DFT results

[r²SCAN] oxygen-vacancy–nitrogen complex near the interface of m-HfO₂(001) grown on a-SiO₂, 1.5 Å inside the m-HfO₂ layer, measured from interface 1 (remark: one site in one model; the same calculation in HSE06 missed its lab check): trap level E_t(+2/0) above E_V of monoclinic HfO₂ = 1.18 eV, trap level E_t(0/-1) above E_V of monoclinic HfO₂ = 1.45 eV